Calculated properties

thermal ALD of Mo on Mo(110) using MoO$_2$(acac)2 followed by B$_2$H$_6$, doses: 10 Pa for 2 s then 100 Pa for 10 s, with 5 s purges, acac: acetylacetonate by a mean-field microkinetic model on r2SCAN+rVV10//rev-vdW-DF2 (worse than guessing on published processes) (remark: this model missed its lab check; the model has no sink for the precursor's carbon, so any that stays limits growth; no growth of Mo, with solid MoB2 favoured; that may be false, as this functional puts deposition too far uphill) => net Mo deposition per ALD cycle at 100 °C 0.00 atoms/nm²